Compound & System & Method & Remark & Energy of the transition state relative to the gas-phase reactant [eV] \\
\hline
HCOOH* dissociation into HCO* and OH* on F-precovered Ir(111) (11.6 F/nm²) & lateral cell area: 1.03 nm² & RPBE//rev-vdW-DF2 & any barrier to entering the layer is left out & 0.23 \\
reaction MoCp(CO)2(NO)* → Mo(CO)2(NO)* + (Cp)* on Mo(110) precovered with 1.7 (Cp) per nm² & lateral cell area: 1.75 nm² & rev-vdW-DF2 & this method missed its lab check on clean surfaces' barriers; the barrier may be too high, as the path starts above the reactants' lowest state & -3.38 \\
reaction Ru(C6H6)(chd)* → Ru(cyclo[CH2CHCHCHCHCH])(C6H6)* + H* on Ru(0001) & chd: 1,3-cyclohexadiene & RPBE//rev-vdW-DF2 & - & 1.16 \\
reaction Rh(C2H4)2(Cp)* → Rh(cyclo[CCHCHCHCH])(C2H4)2* + H* on Rh(111) precovered with 5.1 O per nm² & lateral cell area: 1.57 nm² & optB88-vdW//rev-vdW-DF2 & the same calculation in rev-vdW-DF2 missed its lab check on clean surfaces' barriers; any barrier to entering the layer is left out & -0.96 \\
Si$_{2}$H$_{6}$* → SiH$_{3}$SiH$_{2}$* + H* on the Si-terminated C54-TiSi$_{2}$(111) surface & - & RPBE//rev-vdW-DF2 & - & 0.22 \\
the reaction Mo(N(CH3)2)4* → Mo(N(CH3)2)3* + N(CH3)2* on Si-terminated tetragonal MoSi2(112) precovered with 6.1 Cl per nm² & 1.65 nm² cell & RPBE//rev-vdW-DF2 & the surface itself rearranges; the layer rearranges into a higher form than its reference, and a lower one may exist; the search may have missed a lower arrangement of the layer; may include a further rebuilding of the surface; any barrier to entering the layer is left out & 4.79 \\